Simulation summary

## tetragonal Ni₂YGe₃ [I4/mmm, No. 139]
r²SCAN results
CIELAB lightness L*: 74
a* value: 3
b*: 0.00
C*ab: 3

## orthorhombic SnIn₂Ca₃ [Cmmm, No. 65]
r²SCAN results
ε′(633 nm): -11
imaginary part of the dielectric constant at a wavelength of 633 nm: 12

## triclinic C₂₀H₄₀N₄P₂ [P1̄, No. 2]
HSE06 results
calculated smallest direct gap: 3.78 eV
calculated E_gap with SO coupling: 3.78 eV

## monoclinic UPb₂Rb₃Se₆ [C2/m, No. 12]
r²SCAN+rVV10 results
electron mass 5° off the ab-plane normal: 8.7 m_e
b-axis electron effective mass: 12 m_e
electron effective mass at 5° from the a axis: 37 m_e

## rhombohedral Re₂CoRa₄O₁₂ [R3̄m, No. 166]
HSE06 results
calculated smallest direct gap: 2.78 eV
calculated E_gap with SO coupling: 2.74 eV

## TlYMnSe3 [Cmcm]
r²SCAN+rVV10 results
magnitude of the spin contribution to the manganese magnetic moment in the presence of SOC: 4.10 μB

## orthorhombic NiLa₃Si₂ [Pnma, No. 62]
r²SCAN results
nearest-neighbour Ni–Si distance: 2.51 Å
nearest-neighbour La–Ni distance: 2.95 Å
nearest-neighbour La–Si distance: 3.05 Å

## monoclinic BiK [P2₁/c, No. 14]
r²SCAN+rVV10 results
calculated band gap: 0.61 eV

## Ti2RuAl3 [P63/mmc]
r²SCAN results
mean combined spin moment of each Ti atom and the polarization it induces: 0.31 μB

## Y8BSe4S3 [R-3m]
r²SCAN results
compression modulus: 86 GPa

## Ni3Pd2Ga8 [Cmmm]
r²SCAN results
interband contribution to ε2 at 3 eV: 13
interband contribution to ε2 at 5 eV: 7.5

## YScCr2B8 [Pmc21]
r²SCAN results
C11: 412 GPa
C12: 72.4 GPa
C13: 66.0 GPa
C22: 516 GPa
C23: 84.3 GPa
C33: 526 GPa

## orthorhombic AgIrCa₃ [Fmmm, No. 69]
r²SCAN results
average Bader charge of Ca: 1.26 e
average Bader charge of Ir: -2.23 e
average Bader charge of Ag: -1.54 e

## trigonal Fe₂NiI₆Br₂ [P3̄, No. 147]
r²SCAN+U+rVV10 results
mean Bader basin volume V_Bader of Ni: 12.8 Å3
mean Bader basin volume V_Bader of Fe: 13.9 Å3
mean Bader basin volume V_Bader of I: 43.2 Å3
mean Bader basin volume V_Bader of Br: 41.2 Å3

## tetragonal TaCu₂S₄ [P4̄2m, No. 111]
r²SCAN+rVV10 results
μ_Cu: 0.17 μB
μ_S: 0.10 μB

## Cs2Mg(SeO4)2·6H2O [P21/c]
r²SCAN results
mean Bader basin volume V_Bader of Cs: 37.1 Å3
mean Bader basin volume V_Bader of Mg: 4.7 Å3
mean Bader basin volume V_Bader of H: 1.8 Å3
mean Bader basin volume V_Bader of Se: 8.7 Å3
mean Bader basin volume V_Bader of O: 18.6 Å3

## orthorhombic Au₂Rh₃Ca₈ [Cmmm, No. 65]
r²SCAN results
450 nm reflectance: 51 %
550 nm reflectance: 59 %
633 nm reflectance: 62 %
650 nm reflectance: 62 %

## rhombohedral SnCa₂S [R3̄m, No. 166]
r²SCAN+rVV10 results
interband contribution to ε2 at 3 eV: 4.9
interband contribution to ε2 at 5 eV: 5.1

## orthorhombic AlSc₃Si₂ [Immm, No. 71]
r²SCAN results
ε′(633 nm): 2.5
imaginary part of the dielectric constant at a wavelength of 633 nm: 16

## orthorhombic CuCaSi [Imm2, No. 44]
r²SCAN results
remark: metallic, and in good metals electrons carry most of the heat
Pugh's ratio B/G: 1.49
longitudinal sound velocity: 5.92 km s⁻¹
shear-wave speed cs: 3.53 km s⁻¹
average acoustic velocity: 3.90 km s⁻¹
T_Debye: 442 K
minimum phonon thermal conductivity: 1.0 W/m·K

## Cs2Zn2S3 [C2/m]
r²SCAN+rVV10 results
me*: 0.31 m_e

## orthorhombic MnSrBaS₃ [Pnma, No. 62]
r²SCAN+rVV10 results
me*: 0.65 m_e

## ScAuAs2 [P4/nmm]
r²SCAN results
nearest-neighbour As–As distance: 2.74 Å
nearest-neighbour Au–Au distance: 2.74 Å
nearest-neighbour Au–As distance: 2.81 Å
nearest-neighbour Sc–As distance: 2.83 Å

## trigonal Pt₂MgO₆ [P3̄1m, No. 162]
r²SCAN results
compression modulus: 142 GPa

## monoclinic NiSiSb [P2₁/c, No. 14]
r²SCAN results
average imaginary part of the interband relative permittivity (800–2500 nm): 25

## FeP2TeO8 [P-1]
r²SCAN+U results
C45: -4.5 GPa
C46: -3.1 GPa
C56: -1.5 GPa

## triclinic Cu₃MnSe₄O₁₂ [P1̄, No. 2]
r²SCAN+U results
Curie temp.: 28 K
TMF: 55 K
ΘCW: -25 K
energy width of the spin-wave spectrum: 29 meV
spin-wave exchange stiffness D: 93 meV Å²
micromagnetic exchange constant: 0.31 pJ/m

## MgZrZn10 [Pmmm]
r²SCAN results
C44: 37.6 GPa
C55: 57.0 GPa
C66: 64.4 GPa

## YRh4Sn6 [I-42m]
r²SCAN results
average Bader charge of Y: 1.75 e
average Bader charge of Rh: -0.95 e
average Bader charge of Sn: 0.34 e

## CrPd2Pt [P4/mmm]
r²SCAN results
compression modulus: 188 GPa

## triclinic Bi₃Sr₅O₁₂ [P1̄, No. 2]
r²SCAN results
mean Bader basin volume V_Bader of Sr: 16.8 Å3
mean Bader basin volume V_Bader of Bi: 13.6 Å3
mean Bader basin volume V_Bader of O: 15.4 Å3

## trigonal Nb₂LiNaO₄ [P3̄m1, No. 164]
r²SCAN shifted to the HSE06 gap results
refractive index for 589 nm light polarised normal to the c axis: 3.48
n (E ∥ c, λ = 589 nm): 2.12